low-density amorphous structure of InGaZnO4 at 5.24 grams per cubic centimetre, Zn atom (bonded to 4 O; 2.14 Å from the defect) at an O vacancy (charge +2; the missing O was bonded to 1 In, 1 Ga and 1 Zn; nearest metals In at 1.8 Å, Zn at 2.1 Å, Ga at 2.5 Å, Zn at 2.8 Å and Zn at 3.1 Å) | r2SCAN (remark: not checked against measurements; a learned potential made the glass; includes a lasting rearrangement of the glass; without the cell's charged background, about 0.2 eV higher per unit of positive charge; with the core hole its sign may differ) | ΔE_B(Zn 1s, initial state) with respect to the pristine-film Zn average: 0.67 eV | initial-state zinc 1s core-electron binding energy minus that of the same atom without the defect: 0.74 eV